With MACE-MPA-0 (machine-learned potential), we obtain for tetragonal ordered GdAs$_{0.2}$Sb$_{0.8}$ (#139) an E$_{form}$ of -1.22 eV per atom.